We ran PBEsol ΔSCF on r²SCAN+rVV10 geometries on a surface Ta atom (bonded to 5 O, and to O of the adsorbate; 3.8 Å below the adsorbate-free surface's top heavy atom) beside intact adsorbed MeOH on amorphous Ta2O5 with 4.7 OH per nm² (coverage 0.79 per nm²) (remark: its lab check passed, but had no case like this; one small patch, and a learned potential made the glass; the surface is metastable, as it has a lower form; less sure for a transition metal in a compound) and found that its Ta 4f7/2 chemical shift referenced to the substrate's own Ta 4f7/2 line is -0.20 eV. When a surface Ta atom (bonded to 5 N and H, and to C of the adsorbate; 0.7 Å below the adsorbate-free surface's top heavy atom) beside intact adsorbed Pt(MeCp)Me3 on clean, distorted cubic TaN(100) surface (coverage 0.65 per nm²) is calculated with PBEsol ΔSCF on r²SCAN+rVV10 geometries (remark: its lab check passed, but had no case like this; the thin slab distorts; the surface is metastable, as it has a lower form; partly dissociated, with a bond stretched by over 18%; the slab is probably too thin, so it may be 0.4 eV off), the Ta 4f7/2 chemical shift referenced to the substrate's own Ta 4f7/2 line is -0.02 eV.